First-principles data

[PBE] InGaAl2O6 [Cm] (remark: doubtful): hole effective mass (harmonic mean over directions) = 3.580 m_0
[HSE06] monoclinic Sn2HfSiO8 [C2] (remark: doubtful: it includes the strain energy of another functional's geometry): mixing enthalpy with respect to C2 HfSi3O8 and C2 HfSn3O8 = 15.24 meV per atom
[PBE] monoclinic TiFeLiO4 [C2], neutral interstitial oxygen, 28-site supercell: total spin magnetic moment of the cell = 0.001 μ_B, highest spin magnetic moment among all atomic sites = 3.704 μ_B
[PBE] trigonal PdCuAgCo [P3m1]: calculated bandgap energy = 0.0 eV
[PBE] rhombohedral Al5As3Sb2 [R3m]: heat of formation = -0.3 eV per atom
[PET-MAD-S 1.6 (machine-learned potential)] monoclinic GeSi5 [P2_1/m]: heat of formation = 0.0 eV per atom
[LDA] triclinic Sb4Se3Te3 [P-1], lead-for-antimony substitution (site 1 of 2), 1-in-12 replacement (remark: doubtful: it includes the strain energy of another functional's geometry): energy of substitution = -0.3 eV
[revTPSS] HfGeZr2O8 [P-42m] (remark: doubtful: it includes the strain energy of another functional's geometry): mixing enthalpy with respect to Pban HfZrO4 and Pban GeZrO4 = -36.58 meV per atom